non-crystalline SiO2 with 4.1 surface OH groups per square nanometer, reaction [C7H17NO2Si]H* + MoCl5 → [C7H17NO2Si]MoCl4* + HCl at a full inhibitor layer of (3-aminopropyl)triethoxysilane (bound by APTES + H* → SiC7H18NO2* + C2H6O; 1.4 per nm²), less one molecule per cell,, 1.45 nm² cell | r2SCAN+rVV10 (remark: not checked against measurements; one patch of a glass that a learned potential made; the slab has a lower form) | reaction energy from the separated reactants to the adsorbed products -0.50 eV
CoH⁻ formation by electron attachment to gas-phase CoHF with loss of a neutral fluorine atom | B2GP-PLYP-D3(BJ)//ωB97X-D3(BJ) (remark: not checked against measurements; a ground state's spin is unsure) | thermochemical onset at 0 K 4.80 eV
sapphire (Al2O3), substitutional Ge on the Al site (Ge_{Al}) | DFT-HSE06 (remark: the host's gap may be too narrow; this method missed its lab check) | ε(-/+) − Ev 5.60 eV | Ec − ε(-/+) 2.51 eV | ε(3-/-) − Ev 7.75 eV | Ec − ε(3-/-) 0.36 eV
the reaction MoO2(NH3)Cl* → MoO2Cl* + NH3* on Mo/N-terminated β-Mo2N(001) | harmonic transition-state theory on r2SCAN+rVV10//rev-vdW-DF2 (remark: the same calculation in rev-vdW-DF2 missed its lab check on barriers; DFT didn't follow the whole path) | log10(k1/s⁻¹), forward step, T = 200 °C 11.4 | log10(k1/s⁻¹), forward step, T = 300 °C 11.5 | log10(k1/s⁻¹), forward step, T = 400 °C 11.7
Cd-doped wurtzite ZnO with Cd on 25% of cation sites, stress-free, one quasi-random Zn36Cd12O48 cell, uniform polarization reversal through the layered hexagonal structure | DFT (LDA) (remark: the same calculation in r2SCAN+rVV10 missed its lab check; real films switch at far lower fields) | intrinsic Ec from the steepest slope of the path (forward) 17.4 MV/cm | backward intrinsic coercive field (maximum-slope estimate from the switching path) 17.3 MV/cm
amorphous mixed oxide of indium, gallium and zinc in the atomic proportions 5:1:6, In atom (with a share of the trapped electrons; neighbours O at 2.18, 2.22, 2.24 and 2.34 Å; nearest metal Zn at 2.73 Å; 2.71 Å from the defect) at interstitial H (charge -1; as a hydroxyl; nearest metals Zn at 2.3 Å, Zn at 2.4 Å, In at 2.7 Å, In at 2.7 Å and In at 3.1 Å) | HSE06 on r2SCAN geometries (remark: such values missed their lab check, which had only other elements; a learned potential made the glass; metals trap two of the electrons, and in HSE06 such forms are almost never as stable as charge +1; includes a lasting rearrangement of the glass; the sign means little, as η is near 1) | quadrupole coupling constant C_Q of ¹¹⁵In 331 MHz | electric-field-gradient (EFG) asymmetry η 0.96
gas-phase dissociative electron attachment e⁻ + AsH(tBu) → As(tBu) + H⁻ | B2GP-PLYP-D3(BJ)//ωB97X-D3(BJ) (remark: not checked against measurements) | thermochemical onset at 0 K 2.33 eV
α-N4Si3 (space group P31c), C interstitial defect (C_{i}) | DFT-r2SCAN (remark: the spin is unsure; a lower state may be missing) | number of singly occupied orbitals in the +4 charge state 0.0 | number of singly occupied orbitals in the +2 charge state 0.0 | number of singly occupied orbitals in the +1 charge state 1 | number of singly occupied orbitals in the 0 charge state 0.0 | number of singly occupied orbitals in the -2 charge state 0.0 | C site-projected magnetic moment inside the PAW augmentation sphere, defect charge +1 0.02 μ_B
low-density a-InGaZnO4 (4.75 g/cm³) with interstitial H, charge -1, as a hydroxyl whose O is bonded to Zn at 1.98 Å, Zn at 2.10 Å, In at 2.54 Å, with the next O 3.04 Å from H | DFT-r2SCAN (remark: a learned potential made the glass; this method's wavenumbers just missed their lab check) | harmonic O-H stretching frequency 3761 cm⁻¹ | O–H bond length 0.966 Å | Bader charge of H 0.59 e
the gas-phase ion-pair formation e⁻ + WO2(OH)(OtBu) → WO2(OH)⁻ + OtBu⁺ (rearranged) + e⁻ | ωB97M-V//ωB97X-D3(BJ) (remark: not checked against measurements) | thermochemical onset at 0 K 8.41 eV
additional C atom in a-Ti42Si8N50, in one cell, at the most stable site, with nearby atoms Si 1.84, Si 1.91, Ti 2.16, Ti 2.28, Ti 2.31, Ti 2.39 Å away, without zero-point energy | DFT-r2SCAN (remark: not checked against measurements; a learned potential made the glass) | solution energy at the most stable site (per atom, from diamond) -1.23 eV
dangling bond on a Si atom back-bonded to three Si, near the interface between SiO2 and Si-strained Si0.75Ge0.25(001), 0.8 Å into the Si0.75Ge0.25 from interface 2 | DFT-r2SCAN (remark: one site in one model; the same calculation in HSE06 failed its lab check on Si and SiC) | energy of the 0/-1 transition level relative to the valence-band edge of Si0.75Ge0.25 0.44 eV
AlN, Al on the N site (Al_{N}), charge 0, spin 1, about C3v symmetry, nucleus: Al with 3 N at 1.90 Å and 1 Al at 2.29 Å, 2.29 Å from the atom with the most spin | DFT-HSE06 (remark: the isotropic part lacks core polarization) | isotropic component of the aluminum-27 hyperfine interaction -19.3 MHz | ²⁷Al anisotropic hyperfine constant b (A∥ = a + 2b) -0.95 MHz
the gas-phase dissociative ionization e⁻ + AsEt3 → AsEt2⁺ + C2H5 + 2 e⁻ | r2SCAN-D4//ωB97X-D3(BJ) (remark: not checked against measurements) | thermochemical onset at 0 K 9.82 eV
gaseous MoI4, 10 Pa in 100 Pa of N2 | r2SCAN-D4//PBE0-D3(BJ) (remark: not checked against measurements; a ground state's spin is unsure) | log10 of the equilibrium monomer fraction at 100 °C, per formula unit 0.0 | log10 of the equilibrium monomer fraction at 200 °C, per formula unit 0.0 | log10 of the equilibrium monomer fraction at 300 °C, per formula unit 0.0 | log10 of the equilibrium monomer fraction at 400 °C, per formula unit 0.0
biaxially strained (−1.5%) clean Si(001)-(2×1), reaction C (adatom) + Si (top layer) → C (top layer) + Si (adatom) (an adatom's exchange into the top layer), 2.29 nm² cell | rev-vdW-DF2//r2SCAN+rVV10 (remark: not checked against measurements) | activation energy 0.94 eV | activation energy of the reverse reaction 1.48 eV